Computed values

Compound; Case; Theory; Remark; Result
non-crystalline InGaZnO4 formed by cooling at 270 kelvin per picosecond; "O atom (bonded to 1 In, 1 Ga and 2 Zn; to 2 In and 2 Zn without the defect; 3.76 Å from the defect) at an O vacancy holding one H (charge -1; as H on metal; the missing O was bonded to 1 In, 1 Ga and 2 Zn; nearest metals Ga at 1.7 Å, Zn at 1.9 Å, In at 2.1 Å, Zn at 2.2 Å and Zn at 3.4 Å)"; DFT (r2SCAN); "such values missed their lab check; a learned potential made the glass; metals trap two of the electrons, and in HSE06 such forms are almost never as stable as charge +1"; "¹⁷O quadrupole coupling C_Q (eQV_zz/h) 2.27 MHz; EFG asymmetry parameter η 0.51"
amorphous phase of In-Ga-Zn-O with 10:1:1 cation stoichiometry; "O atom (bonded to 3 In and 1 Zn; 2.71 Å from the defect) at an O vacancy holding one H (charge -1; as H on metal; the missing O was bonded to 4 In; nearest metals In at 1.7 Å, In at 1.9 Å, In at 2.6 Å, In at 2.6 Å and In at 4.0 Å)"; LAK on r²SCAN geometries; "such values missed their lab check; a learned potential made the glass; it may ionize in a larger cell; metals trap two of the electrons, and in HSE06 such forms are almost never as stable as charge +1"; ¹⁷O quadrupole coupling C_Q (eQV_zz/h) 4.37 MHz
amorphous oxide of Ga and Zn in the atomic ratio 5:1; "O atom (bonded to 3 Ga; to 2 Ga and 1 Zn without the defect; 1.63 Å from the defect) at an O vacancy (charge +2; the missing O was bonded to 3 Ga; nearest metals Ga at 1.9 Å, Ga at 2.2 Å, Ga at 2.3 Å, Ga at 3.0 Å and Ga at 3.5 Å)"; DFT (r2SCAN); "such values missed their lab check; a learned potential made the glass"; "¹⁷O quadrupole coupling C_Q (eQV_zz/h) 5.42 MHz; EFG asymmetry parameter η 0.35"
amorphous oxide of In and Zn in the atomic ratio 1:3; O atom (bonded to 1 In and 3 Zn at 1.92 to 2.13 Å), defect-free, melt-quenched sample 6; DFT (r2SCAN); "such values missed their lab check; a learned potential made the glass; the sign means little, as η is near 1"; "¹⁷O quadrupole coupling C_Q (eQV_zz/h) 1.93 MHz; EFG asymmetry parameter η 0.99"
amorphous Ga2O3; "O atom (bonded to 3 Ga; 2.74 Å from the defect) at an O vacancy with one H 2.4 Å away (charge -1; as H on metal; the missing O was bonded to 4 Ga; the metals nearest to the vacant site are Ga at 1.2 Å, Ga at 1.5 Å, Ga at 3.2 Å, Ga at 3.4 Å and Ga at 3.4 Å)"; LAK on r²SCAN geometries; "such values missed their lab check; a learned potential made the glass; metals trap two of the electrons"; ¹⁷O quadrupole coupling C_Q (eQV_zz/h) 5.16 MHz
amorphous In-Ga-Zn oxide (In:Ga:Zn = 1:4:1); "O atom (bonded to 1 In and 2 Ga; 3.19 Å from the defect) at interstitial H (charge -1; as a hydroxyl; nearest metals Ga at 2.5 Å, Ga at 2.5 Å, Ga at 2.7 Å, Ga at 2.9 Å and Zn at 2.9 Å)"; LAK on r²SCAN geometries; "such values missed their lab check; a learned potential made the glass; metals trap two of the electrons, and in HSE06 such forms are almost never as stable as charge +1; includes a lasting rearrangement of the glass"; ¹⁷O quadrupole coupling C_Q (eQV_zz/h) 5.07 MHz
amorphous phase of In-Ga-Zn-O with 1:2:1 cation stoichiometry; "O atom (bonded to 2 Ga and 1 Zn; 3.39 Å from the defect) at an O vacancy (charge +2; the missing O was bonded to 1 In, 1 Ga and 2 Zn; nearest metals Ga at 2.5 Å, In at 2.6 Å, Zn at 2.6 Å, Zn at 3.4 Å and Ga at 3.5 Å)"; DFT (r2SCAN); "such values missed their lab check; a learned potential made the glass"; "¹⁷O quadrupole coupling C_Q (eQV_zz/h) 5.97 MHz; EFG asymmetry parameter η 0.35"
amorphous oxide of In and Zn in the atomic ratio 2:1; O atom (bonded to 2 In and 1 Zn at 1.91 to 2.26 Å), defect-free, melt-quenched sample 4; DFT (r2SCAN); "such values missed their lab check; a learned potential made the glass"; "¹⁷O quadrupole coupling C_Q (eQV_zz/h) 3.57 MHz; EFG asymmetry parameter η 0.23"
amorphous phase of In-Ga-Zn-O with 1:1:4 cation stoichiometry; "O atom (bonded to 1 In, 1 Ga and 2 Zn; 2.93 Å from the defect) at interstitial H (charge +1; as a hydroxyl; nearest metals Zn at 2.3 Å, Ga at 2.4 Å, Zn at 2.5 Å, Ga at 2.6 Å and Zn at 3.1 Å)"; HSE06 on r²SCAN geometries; "such values missed their lab check; a learned potential made the glass; includes a lasting rearrangement of the glass"; ¹⁷O quadrupole coupling C_Q (eQV_zz/h) 2.00 MHz
amorphous In-Ga-Zn oxide (In:Ga:Zn = 2:3:1); O atom (bonded to 2 In and 1 Ga at 1.83 to 2.15 Å), defect-free, quenched sample 5; HSE06 on r²SCAN geometries; "such values missed their lab check; a learned potential made the glass"; ¹⁷O quadrupole coupling C_Q (eQV_zz/h) 6.39 MHz
amorphous phase of In-Ga-Zn-O with 3:1:1 cation stoichiometry; "O atom (bonded to 3 In and 1 Zn; 3.12 Å from the defect) (the lower in coupling of 2 such) at an O vacancy holding one H (charge -1; as H on metal; the missing O was bonded to 2 In and 2 Zn; nearest metals Zn at 1.8 Å, Zn at 1.9 Å, In at 2.1 Å, In at 2.6 Å and Zn at 3.7 Å)"; LAK on r²SCAN geometries; "such values missed their lab check; a learned potential made the glass; it may ionize in a larger cell; metals trap two of the electrons, and in HSE06 such forms are almost never as stable as charge +1"; ¹⁷O quadrupole coupling C_Q (eQV_zz/h) -0.94 MHz
amorphous oxide of Ga and Zn in the atomic ratio 1:5; "O atom (bonded to 4 Zn; 2.61 Å from the defect) at an O vacancy holding one H (charge +1; as H on metal; the missing O was bonded to 4 Zn; nearest metals Zn at 1.6 Å, Zn at 2.0 Å, Zn at 2.1 Å, Zn at 2.9 Å and Zn at 3.5 Å)"; LAK on r²SCAN geometries; "such values missed their lab check; a learned potential made the glass"; ¹⁷O quadrupole coupling C_Q (eQV_zz/h) -1.47 MHz
amorphous oxide of In and Zn in the atomic ratio 1:1; O atom (bonded to 3 In and 1 Zn at 1.96 to 2.23 Å), defect-free, melt-quenched sample 5; HSE06 on r²SCAN geometries; "such values missed their lab check; a learned potential made the glass"; ¹⁷O quadrupole coupling C_Q (eQV_zz/h) -1.76 MHz
amorphous oxide of Ga and Zn in the atomic ratio 1:2; O atom (bonded to 4 Zn at 1.91 to 1.99 Å), defect-free, melt-quenched sample 3; DFT (r2SCAN); "such values missed their lab check; a learned potential made the glass"; "¹⁷O quadrupole coupling C_Q (eQV_zz/h) 1.60 MHz; EFG asymmetry parameter η 0.58"
amorphous oxide of In and Zn in the atomic ratio 1:5; O atom (bonded to 1 In and 3 Zn at 1.85 to 2.13 Å), defect-free, melt-quenched sample 3; HSE06 on r²SCAN geometries; "such values missed their lab check; a learned potential made the glass; the sign means little, as η is near 1"; ¹⁷O quadrupole coupling C_Q (eQV_zz/h) -1.91 MHz
amorphous oxide of In and Ga in the atomic ratio 1:2; "O atom (bonded to 1 In and 2 Ga; 3.39 Å from the defect) at an O vacancy holding one H (charge +1; as H on metal; the missing O was bonded to 1 In and 3 Ga; nearest metals Ga at 1.9 Å, Ga at 1.9 Å, Ga at 2.4 Å, In at 2.7 Å and Ga at 3.2 Å)"; DFT (r2SCAN); "such values missed their lab check; a learned potential made the glass"; "¹⁷O quadrupole coupling C_Q (eQV_zz/h) 5.66 MHz; EFG asymmetry parameter η 0.22"